Simulation summary

transition-state theory on rev-vdW-DF2//r2SCAN+rVV10 predicts that MoCl5 adsorbed on a full inhibitor layer of butanethiol (bound by BuSH → C4H9S* + ½ H2; 5.9 per nm²) on bare Mo(110) (1.54 nm² cell, gas at 10 Pa) (remark: not checked against measurements; each molecule is taken to wait as the bound ion; it binds more strongly between the inhibitors; the adsorbed precursor is ionized, so this holds only at about one per cell; with estimated vibrations) has a log10 of the equilibrium fractional coverage of the molecular (non-dissociated) precursor state at 400 °C, ignoring its reactions of -3.9. transition-state theory on optB88-vdW//r2SCAN+rVV10 predicts that (dimethylamino)trimethylsilane adsorbed on methylated a-SiO₂ slab modeling SiOCH, bearing 2.8 Si-CH₃ groups and 1.4 OH groups per nm² (cell footprint 1.45 nm², gas pressure set to 10 Pa) (remark: not checked against measurements; one patch of a glass that a learned potential made; the slab may have a lower form) has a log10 of the equilibrium fractional coverage of the molecular (non-dissociated) precursor state at 250 °C, ignoring its reactions of -5.3. transition-state theory on rev-vdW-DF2//r2SCAN+rVV10 predicts that RuO4 adsorbed on a full inhibitor layer of butylphosphonic acid (bound by BuPO3H2 → PC4H10O3* + ½ H2; 5.7 per nm²) on bare ruthenium(0001) (cell footprint 1.57 nm², gas pressure set to 10 Pa) (remark: not checked against measurements; each molecule is taken to wait as the bound ion; the adsorbed precursor is ionized, so this holds only at about one per cell; the reference layer relaxed to a lower form; with estimated vibrations) has a log10 of the equilibrium fractional coverage of the molecular (non-dissociated) precursor state at 250 °C, ignoring its reactions of -2.6. transition-state theory on rev-vdW-DF2//r2SCAN+rVV10 gives tetrakis(dimethylamido)hafnium adsorbed on a full inhibitor layer of benzaldehyde (bound by benzaldehyde → C7H5O* + ½ H2; 2.0 per nm²), less one molecule per cell, on bare tungsten(110) (cell footprint 1.48 nm², gas pressure set to 10 Pa) (remark: not checked against measurements; with estimated vibrations) a log10 of the equilibrium fractional coverage of the molecular (non-dissociated) precursor state at 250 °C, ignoring its reactions of -0.5. transition-state theory on rev-vdW-DF2//r2SCAN+rVV10 gives H2 adsorbed on a full inhibitor layer of bis(dimethylamino)dimethylsilane (bound by SiMe2(NMe2)2 + H* → SiC4H12N* + C2H7N; 1.7 per nm²) on a-HfO₂ slab with 6.7 surface OH per nm² (cell footprint 1.19 nm², gas pressure set to 10 Pa) (remark: r2SCAN+rVV10 missed its lab check on layers' densities and losses; one patch of a glass that a learned potential made) a log10 of the equilibrium fractional coverage of the molecular (non-dissociated) precursor state at 250 °C, ignoring its reactions of -7.0. transition-state theory on optB88-vdW//r2SCAN+rVV10 predicts that MoOF4 adsorbed on a full inhibitor layer of acetylacetone (enol) (bound by Hacac + OH* → C5H7O2* + H2O; 3.6 per nm²), less one molecule per cell, on a-Al₂O₃ slab with 7.2 surface OH per nm² (cell footprint 1.11 nm², gas pressure set to 10 Pa) (remark: not checked against measurements; one patch of a glass that a learned potential made; the slab has a lower form; with estimated vibrations) has a log10 of the equilibrium fractional coverage of the molecular (non-dissociated) precursor state at 400 °C, ignoring its reactions of -5.2. transition-state theory on rev-vdW-DF2//r2SCAN+rVV10 predicts that phenol adsorbed on bare TiN(100) (1.16 nm² cell, gas at 10 Pa) (remark: not checked against measurements) has a log10 of the equilibrium fractional coverage of the molecular (non-dissociated) precursor state at 250 °C, ignoring its reactions of -4.9. transition-state theory on r2SCAN+rVV10 predicts that (dimethylamino)trimethylsilane adsorbed on bare copper(110) (cell footprint 1.08 nm², gas pressure set to 10 Pa) has a log10 of the equilibrium fractional coverage of the molecular (non-dissociated) precursor state at 250 °C, ignoring its reactions of -1.9. transition-state theory on rev-vdW-DF2//r2SCAN+rVV10 gives trimethoxy(phenyl)silane adsorbed on a-Si₃N₄ with 4.3 NH₂/nm² and 4.3 NH/nm² (cell footprint 1.16 nm², gas pressure set to 10 Pa) (remark: not checked against measurements; one patch of a glass that a learned potential made; the reference surface relaxed to a lower form; the slab has a lower form) a log10 of the equilibrium fractional coverage of the molecular (non-dissociated) precursor state at 250 °C, ignoring its reactions of -6.7.